At the MACE-MPA-0 (machine-learned potential) level, D022 Al₃V (#139) shows a frequency of the lowest Γ-point optical mode (negative values denote imaginary frequencies) of 197.7 1/cm.

According to vdW-DF-cx, trigonal S₂Ta (#164) (using the TaSe₂ cell parameters) has a frequency of the lowest Γ-point optical mode (negative values denote imaginary frequencies) of 200.8 1/cm.

At the DFT (PBEsol) level, LiTlZrF6 (P312) (+1.5% biaxial strain in the (0001) plane) shows a frequency of the lowest Γ-point optical mode (negative values denote imaginary frequencies) of 47.47 1/cm, a mean clamped-ion dielectric constant of 2.375, a direction-averaged n(0) of 1.541 and a birefringence n_∥ − n_⊥ relative to the optic axis of 0.021.

At the DFT (r2SCAN) level, orthorhombic Li₂Se₃Sn (#44) shows a frequency of the lowest Γ-point optical mode (negative values denote imaginary frequencies) of 51.13 1/cm.

According to MACE-MPA-0 (machine-learned potential), tetragonal Ge₂LaPdSi (#107) has a frequency of the lowest Γ-point optical mode (negative values denote imaginary frequencies) of 86.67 1/cm.

At the hybrid DFT (HSE06) level, tetragonal InIrPdSc (#119) shows a frequency of the lowest Γ-point optical mode (negative values denote imaginary frequencies) of 107.5 1/cm.

According to r2SCAN+rVV10, rhombohedral Sb₂SnTe₄ (#166) (under uniaxial strain of -1.5% in the [11̄00] direction) has a frequency of the lowest Γ-point optical mode (negative values denote imaginary frequencies) of 33.24 1/cm.

At the DFT (LDA) level, trigonal MgS₄Zn₃ (#156) (using the MgCd₃S₄ cell parameters) shows a frequency of the lowest Γ-point optical mode (negative values denote imaginary frequencies) of 55.95 1/cm.

According to DFT (r2SCAN), CrB-type NbB (Cmcm) has a frequency of the lowest Γ-point optical mode (negative values denote imaginary frequencies) of 221.0 1/cm.

According to PET-MAD-S 1.6+D3(BJ) (machine-learned potential), orthorhombic C₃Ca₃Se (#65) (under uniaxial strain of +0.5% in the [010] direction) has a frequency of the lowest Γ-point optical mode (negative values denote imaginary frequencies) of 51.17 1/cm.

According to DFT (PBEsol), TiV2Si2C5 (P3m1) has a frequency of the lowest Γ-point optical mode (negative values denote imaginary frequencies) of 66.73 1/cm.

At the PET-OMat-S (machine-learned potential) level, rhombohedral CoF₆Tl (#148) shows a frequency of the lowest Γ-point optical mode (negative values denote imaginary frequencies) of 119.2 1/cm.

At the PET-OMAD-S (machine-learned potential) level, Nb5WC3N3 (P3m1) shows a frequency of the lowest Γ-point optical mode (negative values denote imaginary frequencies) of 75.12 1/cm.

According to DFT (r2SCAN), rhombohedral AgF₆Rb (#166) (under an applied pressure of 1.5 GPa) has a frequency of the lowest Γ-point optical mode (negative values denote imaginary frequencies) of -59.36 1/cm, a mean clamped-ion dielectric constant of 2.758 and a direction-averaged n(0) of 1.661.

At the DFT (PBEsol) level, rhombohedral Cl₂KNa (#166) shows a frequency of the lowest Γ-point optical mode (negative values denote imaginary frequencies) of 111.8 1/cm.

At the MACE-MPA-0 (machine-learned potential) level, rhombohedral CGaV₂ (#160) shows a frequency of the lowest Γ-point optical mode (negative values denote imaginary frequencies) of 113.6 1/cm.

At the DFT (r2SCAN) level, trigonal CGeSn₆ (#156) (biaxially strained by +2.4% in the (0001) plane, cell otherwise fixed) shows a frequency of the lowest Γ-point optical mode (negative values denote imaginary frequencies) of 31.07 1/cm.

According to DFT (r2SCAN), Mg2CdZnSe4 (I-42m) has a frequency of the lowest Γ-point optical mode (negative values denote imaginary frequencies) of 64.38 1/cm, a mean κ_lat (T = 300 K) of 7.563 W m⁻¹ K⁻¹, a lattice thermal conductivity perpendicular to the c axis at 300 K of 8.047 W m⁻¹ K⁻¹ and an average κ_L at 300 K (isotopically pure) of 7.865 W m⁻¹ K⁻¹.

According to SG4, cubic InRh₂Ti (#225) (using the MgRh₂In cell parameters) has a frequency of the lowest Γ-point optical mode (negative values denote imaginary frequencies) of 142.2 1/cm.

At the DFT (PBEsol) level, NiTi (P21/m) (+2% uniaxial strain along [100]) shows a frequency of the lowest Γ-point optical mode (negative values denote imaginary frequencies) of 143.3 1/cm.

At the DFT (PBEsol) level, AuAl2S3I (Cm) shows a frequency of the lowest Γ-point optical mode (negative values denote imaginary frequencies) of -33.64 1/cm.

At the DFT (PBEsol) level, Mo3Co2Ni (P-6m2) shows a frequency of the lowest Γ-point optical mode (negative values denote imaginary frequencies) of 74.02 1/cm.

According to DFT (PBEsol), orthorhombic Ag₃S₂Te₂V (#35) has a frequency of the lowest Γ-point optical mode (negative values denote imaginary frequencies) of 37.73 1/cm.

At the DFT (r2SCAN) level, tetragonal Pb₅SSe₃Te (#107) (under uniaxial strain of -2.25% in the [001] direction) shows a frequency of the lowest Γ-point optical mode (negative values denote imaginary frequencies) of -64.35 1/cm.